Computed values

## Al2LaYO6 [R-3], m/n superlattice, m = 2, n = 2
DFT (PBEsol) results
D_calc: 5.995 g cm⁻³
average nearest-neighbor distance: 1.986 Å
lattice constant a: 5.314 Å
c: 25.68 Å
average bond length from La to its 12 closest atoms: 2.673 Å
average bond length from Y to its 12 closest atoms: 2.637 Å

## CoCl2, atomically thin sheet, 2L, θ = 0°, Cl aligned over a deeper Cl atom
rev-vdW-DF2 results
electron affinity: 6.3 eV

## NiPd [P4/mmm], m/n superlattice, m = 3, n = 3
DFT (PBEsol) results
volume per atom: 13 Å³/atom

## LiCuF2 [P63/mmc]
DFT (PBEsol) results
electron effective mass: 0.87 m₀

## AlGaN2 [P3m1], m/n superlattice, m = 2, n = 2
DFT (PBEsol) results
calculated energy gap: 2.7 eV

## SnS2, atomically thin sheet, 2L, θ = 0°, S aligned over a deeper S atom
PBE+D3(BJ) results
E_vac − E_VBM: 6.7 eV

## MoSeTe, sheet, two layers, turned 180°, Se over Mo
DFT-LDA results
remark: doubtful
E_vac − E_VBM: 4.4 eV

## ZrNbCN [P4/nmm], m/n superlattice, m = 2, n = 2
DFT (PBEsol) results
formation energy: -1.3 eV atom⁻¹

## InGaB2P2Sb2 [P3m1], m/n superlattice, m = 1, n = 1
PET-MAD-S 1.6 (machine-learned potential) results
formation energy: 0.0 eV atom⁻¹

## Al2AsP [P3m1], 2 + 2 superlattice
DFT (PBE) results
reciprocal of the direction-averaged inverse hole effective mass: 0.338 m₀

## In2MnAlO6 [P-6m2], 1 + 1 superlattice
r2SCAN meta-GGA results
average DOS within approximately ±0.4 eV of the Fermi level: 0.064 states/eV per atom
spin polarization near the Fermi level: 88.53 %
highest spin magnetic moment among all atomic sites: 3.710 Bohr magnetons

## CdSc2Se4, atomically thin sheet, bilayer, 180° twist, Se on top of Sc
HSE03 results
remark: doubtful
E_vac − E_VBM: 5.5 eV

## HfMoN2 [P-6m2]
DFT (PBEsol) results
calculated energy gap: 0.0 eV

## CrSe2, atomically thin sheet, double layer, interlayer rotation 180°, Se–Se eclipsed across the interface
r2SCAN+rVV10 results
work function Φ: 6.1 eV

## CoAg [P-6m2]
DFT (PBEsol) results
net magnetization: 0.9 μ_B/atom

## Cr2S2Se, atomically thin sheet, two monolayers in the same orientation, sulfur above sulfur
DFT-LDA results
net magnetization: 0.8 μ_B/atom

## Fe4CoCuNi2 [P4/mmm], 1 + 1 superlattice
DFT (PBE) results
D_calc: 8.380 g cm⁻³
average nearest-neighbor distance: 2.517 Å
lattice constant a: 2.520 Å
c: 14.46 Å
average bond length from Co to its 12 closest atoms: 2.518 Å
average bond length from Cu to its 12 closest atoms: 2.570 Å

## CsSnBrCl2 [P4/mmm]
PW91+SOC results
remark: doubtful: it includes the strain energy of another functional's geometry
formation energy: -1.4 eV atom⁻¹

## SnSTe, sheet, two layers, parallel, Te over Sn
r2SCAN+D3(BJ) results
lattice constant a: 3.871 Å
average nearest-neighbor distance: 2.727 Å
thickness between the outermost atoms: 9.683 Å
centre-to-centre interlayer spacing: 6.437 Å

## Ru2Ni [P-3m1]
DFT (PBEsol) results
formation energy: 0.2 eV atom⁻¹

## Ti5Nb [Cm]
DFT (PBEsol) results
calculated energy gap: 0.0 eV

## TaNbW2Mo2 [Amm2], 1 + 1 superlattice
DFT (PBE) results
remark: doubtful: it includes the strain energy of another functional's geometry
formation energy: 0.0 eV atom⁻¹

## SiGe [Pmma], m/n superlattice, m = 2, n = 2
DFT (PBE) results
volume per atom: 22 Å³/atom

## CoBr2, atomically thin sheet
LDA+U results
net magnetization: 1.0 μ_B/atom